Co2 Li2 O3 (P43212) by r²SCAN → magnetic moment 0.0 μB per atom